DFT results

Task: estimate the DFT-r2SCAN result for CuNa₂F₄ (P2₁/c).
Answer: largest single-site spin moment (m_max) 0.758 Bohr magnetons

Task: estimate the DFT (LDA) result for CuSbS₂ (R3m).
Answer: hole effective mass (harmonic mean over directions) 0.250 m_0

Task: estimate the GAM result for Sn₂InAg₄Sb (I4/mmm).
Answer: formation enthalpy 0.34 eV/atom

Task: estimate the SevenNet-l3i5 (machine-learned potential) result for CuPt₅ (Cmmm).
Answer: bulk elastic modulus 221 GPa